Computed values

| formula | symmetry | system | functional | result |
|---|---|---|---|---|
| CdSbO2F | P21/m, monoclinic | (100) in-plane biaxial strain of -0.5% | SevenNet-l3i5+D3(BJ) (machine-learned potential) | volume 15.6 Å³/atom |
| LaLuSe3 | Pnma, orthorhombic | - | HSEsol | lowest optical phonon at the zone centre (negative if imaginary) 26.60 cm⁻¹ |
| Ba2CaNbO6 | C2/m, monoclinic | -1.5% axial strain in the [100] direction | HSE06 | volume 15.2 Å³/atom |
| ScTa2Al4 | I4/mmm, tetragonal | - | PBEsol | phonon-limited resistivity at 300 K 22.8 μΩ cm |